When CdSe (space group Fm-3m) is calculated with TPSS, the theoretical bandgap energy is 0.0 eV. Measurements on CdSe (phase not stated) find a band gap of 1.74 eV (direct, approximate).